TASK on r2SCAN geometries predicts that Be-doped cubic BN (F-43m) with 1.56% of the B sites substituted (1.3×10²¹ cm⁻³) (periodic array of neutral dopants, at the undoped r2SCAN lattice, no spin-orbit coupling) (remark: not checked against measurements) has a depth of the Fermi level below the VBM of 0.190 eV and a CBM position above E_F of 5.602 eV.
rev-vdW-DF2 predicts that the reaction Co(iPr-dad)2* → Co(iPr-dad)* + iPr-dad* on Co/Si-terminated CoSi(100) precovered with 3.8 I per nm² (1.56 nm² cell, iPr-dad: 1,4-diisopropyl-1,4-diazabutadiene) (remark: this method missed its lab check on clean surfaces' barriers; the barrier may be too high, as the path starts above the reactants' lowest state; the search may have missed a lower arrangement of the layer; a lower path may have been missed; any barrier to entering the layer is left out; DFT didn't follow the whole path) has an apparent activation barrier, referenced to the gas-phase reactant of -0.87 eV.
r2SCAN+rVV10 gives EtOH/Re(0001) (clean surface) (coverage 0.95 per nm², intact) a Bader net charge on the adsorbed molecule or its fragments of 0.00 e and a work function shift upon adsorption of -0.92 eV.
collision-limit rate theory on ωB97M-V//ωB97X-D3(BJ) predicts that the gas-phase ligand exchange Ir(EtCp)(cod) + AlCl3 → Ir(cod)Cl + Al(EtCp)Cl2 (cod: 1,5-cyclooctadiene) (remark: not checked against measurements; no saddle was found, and the real rate may be far lower; one step's saddle wasn't found in DFT) has a log10 of an upper limit on the reaction probability per collision at 100 °C in the high-pressure limit of -21.0, a log10 of an upper limit on the reaction probability per collision at 200 °C in the high-pressure limit of -16.2, a log10 of an upper limit on the reaction probability per collision at 300 °C in the high-pressure limit of -13.1 and a log10 of an upper limit on the reaction probability per collision at 400 °C in the high-pressure limit of -10.9.